r²SCAN gives the (102) surface of Zn8GeSi7Sb16 in I-4 (remark: may be polar) a surface energy of 0.66 J/m².

Measurements on HfB (cubic, Fm-3m) find a density of 12.8 g/cm³. r²SCAN+rVV10 gives HfB in #63 a ρ of 12.26 g/cc, a cohesion energy of 7.29 eV per atom and a DOS at EF of 0.39 per eV per atom.

G0W0@r²SCAN (with r²SCAN's spin-orbit coupling added) predicts that V2Nb2BaO11 in #166 has a calculated minimum direct band gap (G0W0+SOC) of 3.87 eV and a calculated Eg,dir − Eg (G0W0+SOC) of 0.00 eV.

r²SCAN gives OsInBa2O6 in #225 a bulk modulus B0 of 161 GPa.

In the lab, TaSi2 (P6222) shows a work function of 4.71 eV (298 K). r²SCAN predicts that a (11-20)-oriented hexagonal TaSi2 surface has a WF of 4.29 eV.

r²SCAN predicts that CoV3Hf2 in #166 has an elongation of the Wulff shape of 1.05, an equilibrium crystal shape (ECS) flatness of 1, a weighted surface energy γ̄ (Wulff shape) of 2.69 J/m², an E_form (5 nm NP) of 0.166 eV per atom and a sphericity of the equilibrium crystal shape of 0.98.

r²SCAN gives a (001)-oriented La4Sb3Te surface in #139 (remark: on the La2SbTe side of (001), next to La and Sb, at a higher saddle than the lowest, with the bond at 0.87 Å) a DFT-r2SCAN transition-state energy for bond cleavage in H2 of 1.31 eV.

PBEsol predicts that a (14-50)-oriented WTa6 surface in #148 has a WF of 4.84 eV.